DFT results

Task: estimate the HSE06-D3(BJ) on r2SCAN+rVV10 geometries result for an antiparallel bilayer of SnSe2 in AbC CbA stacking (at +2% biaxial strain, sites lettered from the bottom, anions in capitals) (remark: not checked against measurements; sensitive to the layer spacing, which this method didn't relax).
Answer: energy relative to AbC AcB stacking 158.17 meV per unit cell

Task: estimate the TASK on r2SCAN+rVV10 geometries result for a shorted capacitor of wurtzite Al0.67Sc0.33N (0001) between Ru(0001) electrodes (8 cation planes thick, ordered alloy with zigzag chains of the rarer cation, hcp Ru strained to fit the film, abrupt single-domain model) (remark: not checked against measurements).
Answer: out-of-plane electric field in the film (negative if it opposes the polarization) 1.7 MV/cm

Q: What does r2SCAN+rVV10//rev-vdW-DF2 give for the reaction Ni(dmap)2(g) + SiHCl3(g) + H2(g) → NiSi(s) + CH3N(CH3)CH2C(CH3)O(g) + CH3CHCH2(g) + CH3NCH2(g) + 3 HCl(g) + H2O(g) (dmap: 1-dimethylamino-2-propoxide) (remark: this method missed its lab check, putting depositions too far uphill)?
A: The electronic reaction energy is 3.33 eV, the reaction free energy with each gas at 1 bar (200 °C) is -0.48 eV, the reaction free energy with each gas at 1 bar (300 °C) is -1.21 eV and the reaction free energy with each gas at 1 bar (400 °C) is -1.94 eV.

Q: What does ωB97M-V/C-PCM//B3LYP-D4 give for the aqueous cleavage of the B-N bond of B(NH2)(OH)-NHB(NH2)2 (a cluster model of boron nitride) by F⁻ (3 additional explicit water molecules, 1 M etchant, associative mechanism) (remark: this method missed its lab check; the change with temperature is unreliable)?
A: The log10 of the Eyring rate per bond in s⁻¹ (80 °C, 1 mol/L of etchant) is -2.3.